Calculated properties

Mg2AsI in No. 160, under an applied pressure of 2 GPa
functional: LDA
theoretical smallest direct gap: 0.956 eV

AlB2N3 in No. 12, under an applied pressure of 1 GPa
functional: HSE06@PBE
theoretical Eg: 4.37 eV